With an optimally tuned hybrid (PBE-based, with a spin-orbit correction), we obtain for BiMgZnInO6 (R3) an offset of the lowest direct gap above the band gap, calculated with the optimally tuned hybrid of 0.14 eV.